DFT results

We ran HISS on the (10-10) surface of Nb4V2Mo3 [P-3m1] (11.6 Å film) (remark: doubtful: it includes the strain energy of another functional's geometry) and found that its γ_surf is 2.99 J/m^2.
When a (001) slab of As1 Ba1 F1 [Cmcm] (d_slab = 10.8 Å) is calculated with HSE06, the calculated band gap is 0.00 eV.
We ran PBEsol+U on neutral Vac_Mn in Hf1 Mn1 O4 [P2/c] (supercell size: 24 atoms) (remark: not the ground state; doubtful: the moment doesn't fit the electron count, so bands are partly filled on this k-mesh) and found that its total spin magnetic moment of the cell is 7.32 μ_B and its highest spin magnetic moment among all atomic sites is 3.003 μ_B.
We ran PBEsol on Cr1 Fe1 Mn12 W2 [Imm2] and found that its mass per unit volume is 10.36 g/cm3, its average nearest-neighbor distance is 2.404 Å, its a-axis length is 5.714 Å, its unit cell dimension b is 7.969 Å, its lattice parameter c is 7.992 Å and its mean separation ⟨d⟩ between iron and its 14 closest neighbors is 2.621 Å.
When a (100) slab of B1 C1 Mo2 [Cmcm] (d_slab = 7.7 Å) is calculated with r2SCAN+SOC (remark: doubtful: it includes the strain energy of another functional's geometry), the γ_surf is 3.21 J/m^2.
We ran AM05 on neutral N_i in Al3 Pt1 Ta2 [R-3m] (supercell size: 24 atoms) and found that its electronic DOS in a window of about ±0.4 eV centered on the Fermi energy is 0.391 states/eV per atom.
We ran HSE06 on Cd3 Mg1 N8 Ti4 [P1] and found that its calculated band gap is 3.30 eV.
We ran r2SCAN+D3(BJ)-ATM+SOC on neutral Lu_Y (site 1 of 2) in La1 Lu3 O9 Y2 [Cm] (30 atoms per supercell, pure elements as reference) (remark: doubtful: it includes the strain energy of another functional's geometry) and found that its E_f is 0.20 eV.
When Ni1 Pt1 Rh6 [Cmmm] is calculated with PBEsol (remark: doubtful: it relaxed to a cell whose proportions differ from the given one's by over 8%), the incompressibility is 284 GPa.
We ran PBEsol+DMFT on Bi4 Cd1 Cu1 S8 [C2/m] and found that its largest screened d-shell local moment in the paramagnetic phase is 0.085 μ_B, its maximum instantaneous local moment of a d shell is 0.463 μ_B and its m*/m_band is 1.032.
When Ba3 In7 Mg2 [R-3m] is calculated with PBEsol, the lowest zone-center optical phonon frequency (negative if imaginary) is 49.58 cm^-1.
We ran r2SCAN+SOC on Li_Zn (site 1 of 2) in Cd1 Mg1 O6 Zn4 [P3] (substitution level 1/12) (remark: doubtful: it includes the strain energy of another functional's geometry) and found that its substitutional energy is 0.99 eV.
We ran SCAN+rVV10 on As4 Bi1 Sb3 Sc4 Y4 [R3m] (remark: doubtful: it includes the strain energy of another functional's geometry) and found that its energy of mixing ΔE_mix (reference states: ScYAsSb and ScYAsBi, both in space group R3m) is 0.859 meV atom⁻¹.
When a (100) slab of La3 Ni1 [Pnma] (d_slab = 7.0 Å) is calculated with r²SCAN, the average nearest-neighbor distance is 2.739 Å, the extent of the slab's atomic coordinates along the surface normal is 6.106 Å and the minimum atomic pair distance r_min is 2.595 Å.
When Cl substituting for O (3-fold site) in Na2BiSbO4 [C2] (1 in 16) is calculated with LDA (remark: doubtful: it includes the strain energy of another functional's geometry), the substitutional energy is 2.09 eV.
When Cu_Ni in Ni1 Rh2 Ti1 [P4/mmm] (substitution level 1/8) is calculated with r²SCAN, the substitutional energy is 0.22 eV.
When a (001) slab of Co1 Rh4 [C2/m] (d_slab = 5.6 Å) is calculated with r²SCAN, the average nearest-neighbor distance is 2.539 Å, the extent of the slab's atomic coordinates along the surface normal is 4.216 Å and the minimum atomic pair distance r_min is 2.525 Å.
When neutral Vac_Ag in Ag2 Ca3 Pd7 [C2/m] (36 atoms per supercell, pure elements as reference) is calculated with r2SCAN+SOC (remark: doubtful: it includes the strain energy of another functional's geometry), the E_f is 0.79 eV.
When a neutral Ge vacancy (site 4 of 4) in Ge3C2 [I-4m2] (50-atom cell) is calculated with r²SCAN, the average outward displacement of the defect's nearest neighbors is -0.234 Å and the maximum host-atom displacement is 0.401 Å.
We ran r2SCAN+SOC on Hg_Ga (next to 2 Al and 3 Ga) in Al1 Ga6 La1 [P4/mmm] (substitution level 1/24) and found that its electronic DOS in a window of about ±0.4 eV centered on the Fermi energy is 0.325 states/eV per atom.
When Co4 Ge6 Mg1 [I-42m] is calculated with LDA (remark: doubtful: it includes the strain energy of another functional's geometry), the heat of formation is -0.26 eV atom⁻¹.
We ran LDA on Cu2HgSiSe4 [Pmn21] and found that its calculated energy gap between occupied and unoccupied states is 0.039 eV.
When the (010) surface of PtNiCu3 [Imm2] (5.3 Å film) is calculated with r²SCAN, the γ_surf is 1.93 J/m^2.
We ran r2SCAN+rVV10+SOC on neutral Vac_Ge (next to 1 Ge, 1 Rh and 7 Y) in Ge3 Rh1 Y3 [P-1] (28 atoms per supercell, pure elements as reference) (remark: doubtful: it includes the strain energy of another functional's geometry) and found that its E_f is 3.29 eV.
When a (110) slab of Al1 Rh1 Ru1 Ti1 [F-43m] (d_slab = 8.5 Å) is calculated with optB88-vdW (remark: doubtful: it includes the strain energy of another functional's geometry), the γ_surf is 2.52 J/m^2.
When In2Ag2Au2BiSb [Amm2] is calculated with PET-OMAD-S (machine-learned potential), the heat of formation is -0.04 eV atom⁻¹.
When a (100) slab of Cu1 Ir2 O6 [P4_2/mnm] (d_slab = 6.7 Å) is calculated with HSE06, the calculated band gap is 0.00 eV.
We ran HSE06 on Ge6 Mn1 Ni4 [I-42m] and found that its net spin moment is 0.42 μ_B/atom.
When a (11-20) slab of 4H hexagonal Ag (d_slab = 7.2 Å) is calculated with HSE06 (remark: doubtful), the work function Φ is 4.03 eV. Measurements on Ag (Fm-3m) find a work function of 4.5 eV (value at 0 K).
We ran LDA on neutral H_i in ordered ZnSe0.125Te0.875 [P3m1] (48 atoms per supercell, pure elements as reference) (remark: doubtful: it includes the strain energy of another functional's geometry) and found that its E_f is 1.58 eV.
We ran r²SCAN on neutral Vac_Fe in Fe1 Ge1 Ni2 O6 [R3] (supercell size: 40 atoms) and found that its electronic DOS in a window of about ±0.4 eV centered on the Fermi energy is 0.142 states/eV per atom, its spin polarization near the Fermi level is 73.24 %, its total spin magnetic moment of the cell is 24 μ_B and its highest spin magnetic moment among all atomic sites is 3.960 μ_B.
We ran PBEsol on a (100) slab of Os2 Pu1 Si2 [I4/mmm] (d_slab = 8.2 Å) and found that its net spin moment is 1.01 μ_B/atom.